Calculated properties

At the DFT-LDA level, Ba2Cd2P2O [I4/mmm, tetragonal] shows a calculated band gap of 0.00 eV. According to hybrid DFT (HSE06), ordered In0.2Al0.8Sb [I-4m2, tetragonal] has a transverse speed of sound in a polycrystal of 2.599 km/s and an elastic Debye temperature of 275.6 K.